Computed values

We ran HSE06, as a correction to r2SCAN+rVV10 on hafnium dichloride(0001) surface in P6_3/mmc and found that its IP (HSE06) is 3.93 eV and its HSE06 electron affinity of the most stable surface is 2.61 eV.
When lithium dichromate(0001) surface in P-3 is calculated with HSE06, as a correction to r2SCAN+rVV10, the IP (HSE06) is 10.54 eV and the HSE06 electron affinity of the most stable surface is 7.22 eV.
We ran HSE06, as a correction to r2SCAN+rVV10 on Al1 As8 Cs8 Ga3 Li4(100) surface in C2 and found that its IP (HSE06) is 1.39 eV and its HSE06 electron affinity of the most stable surface is -0.03 eV.
When Ba1 Cs1 O4 Ta1(001) surface in P4/nmm is calculated with HSE06, as a correction to r2SCAN+rVV10, the IP (HSE06) is 4.03 eV and the electron affinity (EA) from the HSE06 hybrid functional is 0.46 eV.
When the (221) surface of NaLi5MgTe4 in C2/c (against: InP) is calculated with HSE06, as a correction to r2SCAN+rVV10, the IP (HSE06) is 5.04 eV and the electron affinity (EA) from the HSE06 hybrid functional is 1.68 eV.
When Mn1 Nb1 O5(001) surface in P4/n is calculated with HSE06, as a correction to r2SCAN+rVV10, the IP (HSE06) is 9.54 eV and the HSE06 electron affinity of the most stable surface is 6.82 eV.
We ran HSE06, as a correction to r2SCAN+rVV10 on the (010) surface of NaLiCdGeS4 in Pc (against: water) and found that its IP (HSE06) is 6.01 eV and its electron affinity (EA) from the HSE06 hybrid functional is 2.64 eV.
We ran HSE06, as a correction to r2SCAN+rVV10 on the (010) surface of KMo2O4F5 in Pnma and found that its IP (HSE06) is 10.08 eV and its HSE06 electron affinity of the most stable surface is 5.38 eV.